[rev-vdW-DF2] Hf2SnSe6 in C2/m: E_f = -0.97 eV per atom
[PBEsol] Pu in I4/mmm (remark: doubtful): cell parameter a = 2.833 Å, average nearest-neighbor distance = 2.833 Å